With DFT-r2SCAN, we obtain for the (20-1) surface of Mo3GaSi5 (space group C2) a surface energy σ of 2.04 J/m2.